crystal; space group; functional; result
Ba2TiSeS3; #71; r2SCAN+rVV10; "electrons per atom (filled shells, Ba 5p) 6.0; band centre from the Fermi level (filled shells, Ba 5p) -12.49 eV; electrons per atom (filled shells, Ti 3d) 2.7; electrons per atom (filled shells, Se 4p) 4.9; band centre from the Fermi level (filled shells, Se 4p) -2.63 eV; electrons per atom (filled shells, S 3p) 5.1"
K2Cu3FeF12; #2; HSE06; "sizes of the largest moments within atomic spheres (Fe) 4.03 μB; sizes of the largest moments within atomic spheres (Cu) 1.24 μB; sizes of the largest moments within atomic spheres (F) 0.14 μB"